Simulation summary

## Zr3BaSe6 [P2_1/m]
r2SCAN+rVV10 results
intraband plasma frequency: 1.13 eV
vF,rms: 2.07 ×10⁵ m/s
figure of merit ρ0λ: 87.2 ×10⁻¹⁶ Ω m²
min. plasma freq.: 0.46 eV
maximum plasma frequency: 1.76 eV
product of resistivity and electron mean free path along the most favourable axis: 38.3 ×10⁻¹⁶ Ω m²

## PtY8P3Se4 [R-3m]
r²SCAN results
intraband plasma frequency: 1.94 eV
vF,rms: 2.43 ×10⁵ m/s
figure of merit ρ0λ: 35.8 ×10⁻¹⁶ Ω m²
min. plasma freq.: 1.91 eV
maximum plasma frequency: 2.01 eV
product of resistivity and electron mean free path along the most favourable axis: 35.4 ×10⁻¹⁶ Ω m²

## Hf4Fe3Ru [P4/mmm]
r²SCAN results
intraband plasma frequency: 3.14 eV
vF,rms: 5.28 ×10⁵ m/s
figure of merit ρ0λ: 27.2 ×10⁻¹⁶ Ω m²
min. plasma freq.: 2.27 eV
maximum plasma frequency: 3.50 eV
product of resistivity and electron mean free path along the most favourable axis: 21.7 ×10⁻¹⁶ Ω m²

## Sn2Cu2Ba [P4/nmm]
r²SCAN results
intraband plasma frequency: 5.02 eV
vF,rms: 7.11 ×10⁵ m/s
figure of merit ρ0λ: 14.2 ×10⁻¹⁶ Ω m²
min. plasma freq.: 3.73 eV
maximum plasma frequency: 5.55 eV
product of resistivity and electron mean free path along the most favourable axis: 11.7 ×10⁻¹⁶ Ω m²

## Au2Cu [C2/m]
r²SCAN results
intraband plasma frequency: 7.81 eV
vF,rms: 11.5 ×10⁵ m/s
figure of merit ρ0λ: 9.55 ×10⁻¹⁶ Ω m²
min. plasma freq.: 7.64 eV
maximum plasma frequency: 8.11 eV
product of resistivity and electron mean free path along the most favourable axis: 9.09 ×10⁻¹⁶ Ω m²

## Rh4HfCa3 [P4/mmm]
r²SCAN results
intraband plasma frequency: 4.95 eV
vF,rms: 6.57 ×10⁵ m/s
figure of merit ρ0λ: 15.0 ×10⁻¹⁶ Ω m²
min. plasma freq.: 4.81 eV
maximum plasma frequency: 5.22 eV
product of resistivity and electron mean free path along the most favourable axis: 14.7 ×10⁻¹⁶ Ω m²

## PtPd3Sr6 [P2_1/m]
r²SCAN results
intraband plasma frequency: 1.92 eV
vF,rms: 3.39 ×10⁵ m/s
figure of merit ρ0λ: 48.3 ×10⁻¹⁶ Ω m²
min. plasma freq.: 1.42 eV
maximum plasma frequency: 2.32 eV
product of resistivity and electron mean free path along the most favourable axis: 36.0 ×10⁻¹⁶ Ω m²

## Sc5GeS4 [I4/m]
r²SCAN results
intraband plasma frequency: 4.71 eV
vF,rms: 6.05 ×10⁵ m/s
figure of merit ρ0λ: 14.1 ×10⁻¹⁶ Ω m²
min. plasma freq.: 4.48 eV
maximum plasma frequency: 5.14 eV
product of resistivity and electron mean free path along the most favourable axis: 12.0 ×10⁻¹⁶ Ω m²